DFT results

Within r2SCAN, trigonal Li2Ac3OsO9 in P-3m1, No. 164 is found to have a dNN(Os–O) of 1.88 Å, a dNN(Li–O) of 1.99 Å and a dNN(Ac–O) of 2.48 Å.
CsCl-type NdTl was studied in r2SCAN, where its neodymium 5d density of states at the Fermi energy per eV per neodymium atom equals 0.94, its thallium 6s density of states at the Fermi energy per eV per thallium atom equals 0.031 and its thallium 6p density of states at the Fermi energy per eV per thallium atom equals 0.21.